Mg1 Na6 S4 (P63mc, #186), aluminum at the magnesium position (Al_{Mg}) | DD-RSH-CAM | transition level above valence band (+1/0) 4.79 eV | transition level below conduction band (+1/0) 0.07 eV